Computed values

ωB97X-D3(BJ) gives gaseous Ge2H6⁺ (doublet, cation of: digermane) a Hirshfeld charge of the germanium centre of 0.46 e, a Hirshfeld charge of each terminal hydrogen attached directly to the central germanium of 0.01 e, a Hirshfeld charge on the germyl ligand of 0.50 e, a Hirshfeld spin population on the central Ge atom of 0.42, a spin population (Hirshfeld) of each terminal hydrogen attached to the central germanium of 0.03 and a Hirshfeld spin population on the germyl ligand of 0.50.